First-principles data

According to r2SCAN, TmPt3 in Pm-3m has an orbital-resolved DOS at EF for Tm 5d (eV⁻¹ per Tm atom) of 0.24 and an orbital-resolved DOS at EF for Pt 5d (eV⁻¹ per Pt atom) of 0.77.